DFT results

compound; space group; method; result
Na4CdGe2Se6; C2; HSE06; "calculated smallest direct gap 2.91 eV; calculated electronic band gap Eg with SOC included 2.86 eV"
C20H18O; P-1, triclinic; r²SCAN+rVV10 shifted to the HSE06 gap; "refractive index n (λ → ∞) 1.83; high-frequency dielectric constant ε∞ 3.35; RI at 589 nm 1.89; static electronic birefringence 0.256; Δn(589 nm) 0.304; reciprocal dispersive power 18"
Sn2PoS6; P-31m, trigonal; HSE06; calculated band gap 1.92 eV
sodium cerium copper chloride (NaCeCuCl6); C2/c, monoclinic; r²SCAN+rVV10; average volume per atom 25.3 Å³ per atom
TlInGeF6; P3m1, trigonal; r²SCAN shifted to the HSE06 gap; "direct absorption onset at α = 1 μm⁻¹ 4.77 eV; calculated blueshift of the absorption onset from the bandgap 0.11 eV; direct absorption onset at α = 10 μm⁻¹ 5.12 eV; α at 589 nm (direct transitions only) 0.00 per μm; η_max of an ideal 0.5 μm thick solar cell (direct transitions only) 0.0 %"
Ca3Au4Zn2; C2/m; r2SCAN; DOS at EF 0.47 per eV per atom
Hf3TiC2As2; P3m1; r2SCAN; calculated band gap 0.00 eV
calcium cadmium bromide (Ca2CdBr6); C2/m, monoclinic; r²SCAN+rVV10; "electron effective mass along [010] 0.36 mₑ; me* (16° from a*) 0.48 mₑ; effective mass of electrons at an angle of 16° to the crystallographic c axis 0.50 mₑ"
strontium lanthanum yttrium telluride (Sr3LaY3Te8); R-3m, rhombohedral; r²SCAN+rVV10; DOS at EF 0.32 per eV per atom
Y6CSe2S3; C2/m, monoclinic; r2SCAN; "modulus of rigidity 56.0 GPa; tensile modulus 138 GPa; Poisson ratio 0.23; volumetric mass density 5.13 g cm⁻³; incompressibility K 85.6 GPa; universal anisotropy index (5G_V/GR + KV/KR − 6) 0.64"
strontium iridium tin phosphide (SrIr4SnP2); P4/mmm, tetragonal; r2SCAN; "shortest Ir–P distance 2.28 Å; shortest Ir–Sn distance 2.71 Å; shortest Sr–P distance 3.31 Å"
yttrium silver chloride (YAg2Cl5); C2/c, monoclinic; r²SCAN+rVV10; calculated smallest direct gap 3.36 eV
Zr5Rh2In4; Pbam; r2SCAN; "rhodium electric field gradient (Vzz) 11.5 ×10²¹ V/m²; electric field gradient asymmetry η at the rhodium nucleus 0.32"
C10H22O4; P21/c, monoclinic; r²SCAN+rVV10; energy separation between the two highest valence bands 0.00 eV
La-Ir-Zn compound La3Ir2Zn; Pnma, orthorhombic; r2SCAN; "shortest Ir–Zn distance 2.58 Å; shortest La–Ir distance 2.82 Å"
CuAuGa2Se4; I-42m; r2SCAN; "R at λ = 450 nm 28 %; R at λ = 550 nm 26 %; R at λ = 633 nm 28 %; R at λ = 650 nm 28 %"